Simulation summary

* Mn2FeNi intermetallic (space group P4/mmm, tetragonal): PBE+rVV10L ΔH_f 0.0 eV/atom
* yttrium indium aluminum nitride (YInAlN3) (space group P3m1, trigonal): GGA-PBEsol theoretical bandgap energy 1.5 eV
* lead calcium titanium oxide (PbCaTi2O6) (space group P4/mmm, tetragonal), at 1.5 GPa: HSEsol theoretical bandgap energy 3.3 eV
* lanthanum yttrium gallium oxide (LaYGa2O6) (space group P4/mmm, tetragonal), at 6 GPa: optB88-vdW theoretical bandgap energy 3.0 eV
* titanium tin selenide (TiSnSe4) (space group P3m1, trigonal), on the lattice of TiSnS4: PBE+D3(BJ) average nearest-neighbor distance ⟨d_NN⟩ 2.588 Å, ⟨d⟩ from the Se site to its 3 NNs 2.589 Å
* SiO2 (space group Ima2): HSE06@PBE theoretical bandgap energy 7.4 eV [experimental value: SiO2 (amorphous, fused silica): band gap 9.0 eV (298 K)]
* MoO3, sheet, +2% biaxial strain in its plane: GGA-PBEsol ionisation energy 8.6 eV
* Li2Al (space group Cmcm): PET-OMat-S (machine-learned potential) atomic volume 16 Å^3/atom
* HfCo3 intermetallic (space group R-3m, rhombohedral): GGA-PBEsol ΔH_f -0.2 eV/atom
* ordered Si0.5Ge0.5 (space group P6_3/mmc, hexagonal): GFN1-xTB (tight binding) density of states within about 0.2 eV of the Fermi energy 0.495 states/eV per atom, average v_F 6.308 10⁵ m/s, relative total energy (P3m1 phase taken as zero) 368.5 meV/atom
* tetragonal zirconium oxysulfide: HSE theoretical bandgap energy 1.6 eV
* GeMoSiZr (space group Pmmm, orthorhombic): r²SCAN ΔH_f -0.2 eV/atom
* ordered In0.5Al0.5N (space group P3m1, trigonal): AM05 theoretical smallest direct gap 0.904 eV [experimental value: In0.5Al0.5N (alloy, wurtzite, P63mc): optical gap 2.56 eV (film, sputtered on sapphire, degenerate n-type 10^20-10^21 cm-3, Burstein-Moss shifted)]
* MoRh3 intermetallic (space group Pm-3m, cubic): GGA-PBEsol K_0 303 GPa
* MoNbS3Se (space group P3m1, trigonal), +3.6% biaxial strain in the (0001) plane, other dimensions held: GFN1-xTB (tight binding) (remark: doubtful: it relaxed to a cell whose proportions differ from the given one's by over 8%) theoretical bandgap energy 0.0 eV
* Fe6Co6PtNi intermetallic (space group P4mm, tetragonal), +3% uniaxial strain along [100]: EAM (force field) E_strained − E_unstrained 2.224 meV/atom, σ (uniaxial, tension positive) 2.020 GPa